formula; space group; functional; remark; highest optical phonon frequency at Γ [cm⁻¹]
CdZn3TeSe3; Pm; HSE; without LO-TO splitting; 212